Calculated properties

- monoclinic HfO₂ (#14), Rh-on-Hf substitution, charge -2, spin 1/2, about C1 symmetry, nucleus: Rh with 5 O at 2.02 to 2.20 Å, part of the defect and with the most spin: HSE06 (remark: transition-metal guests' couplings missed their lab check; the orbital term is left out, and may be large) principal ¹⁰³Rh hyperfine value (smallest in size) -9.04 MHz, principal ¹⁰³Rh hyperfine value (middle in size) 48.2 MHz, principal ¹⁰³Rh hyperfine value (largest in size) 81.7 MHz, core-polarization part of the isotropic ¹⁰³Rh hyperfine coupling 15.8 MHz